Sr2MgGa (space group Fm-3m) by r²SCAN → avg. Bader charge (Sr) 1.20 e, avg. Bader charge (Mg) -0.61 e, avg. Bader charge (Ga) -1.80 e
SiO2 (space group Ima2) by r²SCAN → avg. Bader charge (Si) 3.37 e, avg. Bader charge (O) -1.68 e
CuVO3 (space group Im-3) by r²SCAN → avg. Bader charge (Cu) 1.09 e, avg. Bader charge (V) 2.25 e, avg. Bader charge (O) -1.11 e
triclinic C12H13Cl3N4O (space group P-1) by r2SCAN+rVV10 → avg. Bader charge (C) 0.31 e, avg. Bader charge (H) 0.08 e, avg. Bader charge (O) -1.20 e, avg. Bader charge (N) -0.73 e, avg. Bader charge (Cl) -0.19 e
monoclinic Y6CTe5 (space group C2/m) by r2SCAN+rVV10 → avg. Bader charge (Y) 1.65 e, avg. Bader charge (C) -2.57 e, avg. Bader charge (Te) -1.47 e
triclinic TaTeCl9 (space group P-1) by r2SCAN+rVV10 → avg. Bader charge (Ta) 2.60 e, avg. Bader charge (Te) 1.88 e, avg. Bader charge (Cl) -0.50 e
SbF3 (space group P4/nmm) by r2SCAN+rVV10 → avg. Bader charge (Sb) 2.29 e, avg. Bader charge (F) -0.76 e
monoclinic HfZr2Ni3PdAs4 (space group Pm) by r²SCAN → avg. Bader charge (Hf) 1.61 e, avg. Bader charge (Zr) 1.65 e, avg. Bader charge (Ni) -0.17 e, avg. Bader charge (Pd) -0.50 e, avg. Bader charge (As) -0.97 e
triclinic C32H20Br4N6NiS4 (space group P-1) by r2SCAN+rVV10 → avg. Bader charge (Ni) 0.52 e, avg. Bader charge (C) 0.18 e, avg. Bader charge (N) -1.31 e, avg. Bader charge (H) 0.11 e, avg. Bader charge (S) -0.14 e, avg. Bader charge (Br) -0.07 e
Sc6Ni5Cu (space group Cmmm) by r²SCAN → avg. Bader charge (Sc) 1.49 e, avg. Bader charge (Ni) -1.52 e, avg. Bader charge (Cu) -1.31 e
Cr2SiO6 (space group Pnnm) by r2SCAN+U → avg. Bader charge (Cr) 2.07 e, avg. Bader charge (Si) 3.33 e, avg. Bader charge (O) -1.25 e
tetragonal CaCo4As2 (space group P4_2/mnm) by r²SCAN → avg. Bader charge (Ca) 1.35 e, avg. Bader charge (Co) 0.11 e, avg. Bader charge (As) -0.90 e
monoclinic Ni6OF11 (space group Pm) by r2SCAN+U → avg. Bader charge (Ni) 1.51 e, avg. Bader charge (O) -0.77 e, avg. Bader charge (F) -0.75 e
tetragonal Sr2Cu3Ga4Ge (space group P-4m2) by r²SCAN → avg. Bader charge (Sr) 1.36 e, avg. Bader charge (Cu) -0.49 e, avg. Bader charge (Ga) -0.18 e, avg. Bader charge (Ge) -0.55 e
monoclinic Nb5W5Mo2 (space group C2/m) by r²SCAN → avg. Bader charge (Nb) 0.59 e, avg. Bader charge (W) -0.51 e, avg. Bader charge (Mo) -0.21 e
Sr3CaSi8 (space group R32) by r²SCAN → avg. Bader charge (Sr) 1.37 e, avg. Bader charge (Ca) 1.41 e, avg. Bader charge (Si) -0.69 e
orthorhombic ZrPd (space group Pmma) by r²SCAN → avg. Bader charge (Zr) 1.40 e, avg. Bader charge (Pd) -1.40 e
triclinic C28H30MnN6O8S2 (space group P-1) by r2SCAN+rVV10 → avg. Bader charge (N) -1.36 e, avg. Bader charge (H) 0.14 e, avg. Bader charge (Mn) 1.58 e, avg. Bader charge (C) 0.42 e, avg. Bader charge (O) -1.20 e, avg. Bader charge (S) 0.14 e
orthorhombic CuSbS (space group Pmn2_1) by r²SCAN → avg. Bader charge (Cu) 0.35 e, avg. Bader charge (Sb) 0.47 e, avg. Bader charge (S) -0.82 e
orthorhombic In2O3 (space group Pbca) by r²SCAN → avg. Bader charge (In) 1.95 e, avg. Bader charge (O) -1.30 e
H2BOF3 (space group P21/c) by r2SCAN+rVV10 → avg. Bader charge (H) 0.69 e, avg. Bader charge (B) 2.51 e, avg. Bader charge (O) -1.33 e, avg. Bader charge (F) -0.85 e
orthorhombic ScIr6Ga5 (space group Cmmm) by r²SCAN → avg. Bader charge (Sc) 1.60 e, avg. Bader charge (Ir) -0.96 e, avg. Bader charge (Ga) 0.84 e
orthorhombic Pr3Mn4Sn4 (space group Immm) by r²SCAN → avg. Bader charge (Pr) 1.38 e, avg. Bader charge (Mn) 0.24 e, avg. Bader charge (Sn) -1.28 e
CsKMg2Bi2 (space group P4mm) by r2SCAN+rVV10 → avg. Bader charge (Cs) 0.65 e, avg. Bader charge (K) 0.76 e, avg. Bader charge (Mg) 1.49 e, avg. Bader charge (Bi) -2.20 e
MgMnGa2 (space group P4/mmm) by r²SCAN → avg. Bader charge (Mg) 1.57 e, avg. Bader charge (Mn) 0.17 e, avg. Bader charge (Ga) -0.87 e
antiferroelectric NaCN by r²SCAN → avg. Bader charge (Na) 0.89 e, avg. Bader charge (C) 0.71 e, avg. Bader charge (N) -1.60 e
tetragonal Zr2Ni2In (space group P4/mbm) by r²SCAN → avg. Bader charge (Zr) 1.50 e, avg. Bader charge (Ni) -1.26 e, avg. Bader charge (In) -0.48 e
hexagonal Ca5V3O12(O2) (space group P6_3/m) by r²SCAN → avg. Bader charge (Ca) 1.65 e, avg. Bader charge (V) 2.23 e, avg. Bader charge (O) -1.07 e
monoclinic Rb3Pb2PaSe6 (space group C2/m) by r2SCAN+rVV10 → avg. Bader charge (Rb) 0.79 e, avg. Bader charge (Pb) 0.97 e, avg. Bader charge (Pa) 2.18 e, avg. Bader charge (Se) -1.08 e
cubic Fe3Sn7 (space group Im-3m) by r²SCAN → avg. Bader charge (Fe) -0.08 e, avg. Bader charge (Sn) 0.04 e
rhombohedral Ra3Tc2O8 (space group R-3m) by r²SCAN → avg. Bader charge (Ra) 1.67 e, avg. Bader charge (Tc) 2.10 e, avg. Bader charge (O) -1.15 e
triclinic C10H8AgN2O10V4 (space group P-1) by r2SCAN+rVV10 → avg. Bader charge (Ag) 0.62 e, avg. Bader charge (V) 2.24 e, avg. Bader charge (C) 0.21 e, avg. Bader charge (O) -0.99 e, avg. Bader charge (N) -1.31 e, avg. Bader charge (H) 0.11 e